With r2SCAN, we obtain for B1 CdSe (+2% biaxial strain parallel to (001), zero out-of-plane strain) (remark: without LO-TO splitting) a highest phonon wavenumber at q = 0 (without LO–TO splitting) of 93 1/cm. In experiments on unstrained CdSe (wurtzite, P63mc), the zone-centre TO phonon is 172 cm⁻¹ (single crystal, E1).
Calculations on WPtCd [P4/nmm] (+3% biaxial strain in the (001) plane) with HSE06 (remark: without LO-TO splitting) yield a highest phonon wavenumber at q = 0 (without LO–TO splitting) of 210 1/cm.